Calculated properties

## In2Se3 [Cc], (010) surface, ending in InSe2 over Se, from the bulk band edges
r2SCAN+rVV10 results
conduction band minimum below the vacuum level: 4.6 eV
measured: In2Se3 (α): electron affinity = 3.6 eV (nanostructure, 57 nm thick nanosheet)

## orthorhombic yttrium molybdate [Pbcn, #60], (011) slab, terminated by O (out of 3 O), with O, MoO, O, O, O, 2 O (out of 3 O) and O beneath, from the bulk band edges
DFT-r2SCAN results
conduction band minimum below the vacuum level: 4.2 eV

## Hf3O3N2 [Cmcm, #63], (010) slab, terminated by 2 O, with 2 Hf beneath, from the bulk band edges
DFT-r2SCAN results
conduction band minimum below the vacuum level: 2.7 eV

## Na2AgAs [Cmcm, #63], (001) slab, terminated by a half-occupied layer of Na2As, with Ag beneath, from the bulk band edges
DFT-HSE06 results
conduction band minimum below the vacuum level: 2.5 eV

## CaScO(AsO4) [C2/c], (110) surface, ending in O over CaOAs, from the bulk band edges
DFT-HSE06 results
conduction band minimum below the vacuum level: 3.2 eV

## MgMnGa4Se8 [P-4, #81], (100) slab, Se-terminated, with a half-occupied layer of Se and MnGa2 beneath, from the bulk band edges
DFT-HSE06 results
conduction band minimum below the vacuum level: 4.3 eV

## CsHg5Cl11 [C2/m, #12], (110) slab, Cl-terminated, with Cl and Hg beneath, from the bulk band edges
DFT-HSE06 results
conduction band minimum below the vacuum level: 3.9 eV

## Cu2GaAlS4 [I-4, #82], (101) slab, S-terminated, with Ga, S and Al beneath, from the bulk band edges
DFT-r2SCAN results
conduction band minimum below the vacuum level: 3.8 eV

## spinel Y2ZnSe4, (110) slab, terminated by a half-occupied layer of YSe2, with YZnSe2 beneath, from the bulk band edges
DFT-HSE06 results
conduction band minimum below the vacuum level: 5.2 eV

## ScNbCo2Bi2 [Pmn21], (001) surface, ending in Co over NbBi, from the bulk band edges
DFT-r2SCAN results
conduction band minimum below the vacuum level: 3.1 eV

## BaMg2Ti2O7 [Imm2, #44], (010) slab, O-terminated, with 2 Mg beneath, from the bulk band edges
DFT-HSE06 results
conduction band minimum below the vacuum level: 2.9 eV

## Ba2SnS4 [Ama2], (100) surface, ending in half a plane of Ba over S, from the bulk band edges
DFT-HSE06 results
conduction band minimum below the vacuum level: 1.8 eV

## monoclinic SrBiO3, (10-1) slab, O-terminated, with O and O beneath, from the bulk band edges
DFT-r2SCAN results
conduction band minimum below the vacuum level: 3.8 eV

## pseudowollastonite (monocalcium silicate) [C2/c, #15], (010) slab, Ca4Si2O10-terminated, with 2 Si beneath, from the bulk band edges
DFT-HSE06 results
conduction band minimum below the vacuum level: 1.0 eV

## CaSi2B2O8 [P-1, #2], (1-10) slab, terminated by 2 B, with CaO4 beneath, from the bulk band edges
DFT-r2SCAN results
conduction band minimum below the vacuum level: -0.3 eV

## orthorhombic zinc germanium dinitride [Pna21, #33], (110) slab, ZnN-terminated, with Zn beneath, from the bulk band edges
DFT-r2SCAN results
conduction band minimum below the vacuum level: 4.3 eV

## pyrite-type tin(IV) oxide, (111) slab, terminated by 3 O, with Sn4O2 beneath, from the bulk band edges
DFT-r2SCAN results
conduction band minimum below the vacuum level: 6.8 eV
measured: SnO2 (P42/mnm): electron affinity = 4.8 eV

## SrCaSn2O6 [Pmn21, #31], (010) slab, terminated by 2 O, with Ca beneath, from the bulk band edges
DFT-r2SCAN results
conduction band minimum below the vacuum level: 4.2 eV

## Cu2CdSiSe2S2 [C2, #5], (101) slab, Cu2CdSiSe2S2-terminated, with Cu2CdSiSe2S2 beneath, from the bulk band edges
DFT-r2SCAN results
conduction band minimum below the vacuum level: 4.3 eV

## TbCuS2 [P21/c, #14], (001) slab, terminated by a half-occupied layer of S, with Cu beneath, from the bulk band edges
DFT-r2SCAN results
remark: 4f levels left out
conduction band minimum below the vacuum level: 3.9 eV

## Sr4PdO6 [R-3c], (01-12) surface, ending in half a plane of Sr over O, from the bulk band edges
DFT-HSE06 results
conduction band minimum below the vacuum level: -0.3 eV

## Sr5Al2As6 [Pbam, #55], (110) slab, terminated by a half-occupied layer of Sr, with As beneath, from the bulk band edges
r2SCAN+rVV10 results
conduction band minimum below the vacuum level: 2.2 eV

## Sm(NH2SO3)3·2H2O [P-1, #2], (01-1) slab, terminated by O (out of HO), with H, H (out of HO) and O beneath, from the bulk band edges
DFT-HSE06 results
remark: 4f levels left out
conduction band minimum below the vacuum level: 1.4 eV

## Ba2P7Cl [P21/m, #11], (010) slab, terminated by a half-occupied layer of P, with P, Ba2P3Cl, P, 2 P and P beneath, from the bulk band edges
r2SCAN+rVV10 results
conduction band minimum below the vacuum level: 3.3 eV

## BaCaGa4O8 [Imm2, #44], (100) slab, BaCaO2-terminated, with O beneath, from the bulk band edges
DFT-HSE06 results
conduction band minimum below the vacuum level: 1.6 eV

## AgCuAl2Te4 [I-4, #82], (101) slab, Te-terminated, with Al beneath, from the bulk band edges
r2SCAN+rVV10 results
conduction band minimum below the vacuum level: 3.6 eV

## SrAg2SnSe3S [P1, #1], (1-11) slab, terminated by 2 Se, with SrAg2Sn beneath, from the bulk band edges
r2SCAN+rVV10 results
conduction band minimum below the vacuum level: 4.5 eV

## Sr2Sn [Pnma, #62], (100) slab, Sr-terminated, with Sr beneath, from the bulk band edges
DFT-r2SCAN results
conduction band minimum below the vacuum level: 1.8 eV

## AgC6F5 [Cmcm], (310) surface, ending in F (out of C2F2) over F (out of C2F2), C, CF (out of C2F), F, C (out of C2F), F, C2F (out of C2F2), C, 2 Ag, C, C2F (out of C2F2) and C, from the bulk band edges
DFT-HSE06 results
conduction band minimum below the vacuum level: 3.2 eV

## SrZnSbF [P4/nmm, #129], (102) slab, ZnF-terminated, with Sb beneath, from the bulk band edges
DFT-HSE06 results
conduction band minimum below the vacuum level: 3.2 eV

## CoSc7Cl12 [R-3, #148], (11-20) slab, Cl-terminated, with Cl beneath, from the bulk band edges
DFT-r2SCAN results
conduction band minimum below the vacuum level: 4.0 eV

## Ca4BiNTe [Cmcm], (103) surface, ending in Ca4BiNTe over Ca4BiNTe, from the bulk band edges
r2SCAN+rVV10 results
conduction band minimum below the vacuum level: 2.3 eV